compound  case  functional  remark  result
HCO adsorbed on Ir(111) with a precoverage of 5.8 CH nm⁻²  surface cell area 1.03 nm²  r²SCAN+rVV10//rev-vdW-DF2  the same calculation in rev-vdW-DF2 missed its lab check on clean surfaces  E_form (ref. CH4(g), H2O(g), H2(g)) 1.51 eV; change in adsorption energy relative to the clean surface (positive = weaker binding) 0.32 eV
AlF2(ads) on Mo(321)  -  RPBE//rev-vdW-DF2  the same calculation in rev-vdW-DF2 missed its lab check  E_form (ref. Al(s), HF(g), H2(g)) -4.02 eV
substitutional N on the O site in amorphous In-Zn-O (In:Zn = 1:1)  O site originally coordinated by Zn (1.96 Å) and two In (2.02, 2.14 Å), E_F at the CBM, referenced to ½N2 and ½O2  r²SCAN  a learned potential made the glass; not checked against measurements, and a related check on crystals missed; a single hole may be bound too weakly; one site in one model  energy of formation for charge state 0 4.50 eV
CCCCC* on Si-terminated TaSi2(10-12)  -  r²SCAN+rVV10//rev-vdW-DF2  the same calculation in rev-vdW-DF2 missed its lab check  formation energy relative to CH4(g) and H2(g) 8.88 eV
CNC(ads) on Co(0001)  -  RPBE//rev-vdW-DF2  the same calculation in rev-vdW-DF2 missed its lab check  E_form (ref. CH4(g), NH3(g), H2(g)) 5.52 eV
CH2CC(ads) on W(110)  -  r²SCAN+rVV10//rev-vdW-DF2  the same calculation in rev-vdW-DF2 missed its lab check  formation energy relative to CH4(g) and H2(g) 2.12 eV
Ru(cyclo[C(CH2CH3)CCHCHCH])* on Ru(10-15)  -  rev-vdW-DF2  this method missed its lab check  E_form (ref. Ru(s), CH4(g), H2(g)) 5.12 eV
hydrogen interstitial near the heterointerface of an amorphous HfO2 film on amorphous SiO2  5.5 Å from interface 2 in a-HfO2, bonded to 1 O for q = +2 and to 3 Hf for q = -1, E_F at the VBM of a-HfO2, relative to H2 molecules  HSE06  one site in one model; a charge may be bound only by the small cell; not checked against measurements  formation energy for a defect charge of +2 -3.37 eV
oxygen vacancy containing a single hydrogen atom, amorphous InGaZnO4, 3 K/ps cooling  averaged over sites, Fermi level at E_C, chemical potentials from ½O2 and ½H2  DD-PBE0  a learned potential made the glass; not checked against measurements; some of its traps are shallow in r2SCAN, and may ionise in a larger cell  energy of formation for charge state -1 4.27 eV
interstitial N2 molecule in amorphous In-Ga-Zn oxide (In:Ga:Zn = 5:1:3)  next to a void, where at charge 0 it settles as molecular N2, one N forming a 2.24 Å bond to Zn and the other lacking metal bonds, Fermi level at the bottom of the conduction band, N2 gas as the reference state  HSE06  a learned potential made the glass; not checked against measurements; without dispersion; one site in one model  energy of formation for charge state 0 1.84 eV
substitutional F on the O site in amorphous Ga-Zn-O (Ga:Zn = 1:1)  in place of an O atom that was bonded to Ga at 1.83 and 1.88 Å and Zn at 1.99 Å, Fermi level at the bottom of the conduction band, with 1/2 F2 and 1/2 O2 as references  HISS  a learned potential made the glass; not checked against measurements; one site in one model; includes a lasting rearrangement of the glass  energy of formation for charge state -1 -0.11 eV
atomic H adsorbed on Ni/Si-terminated NiSi(111) precovered with 13.0 Si per nm²  1.54 nm² cell  rev-vdW-DF2  this method missed its lab check on clean surfaces; the search may have missed a lower arrangement of the layer  formation energy relative to H2(g) -0.57 eV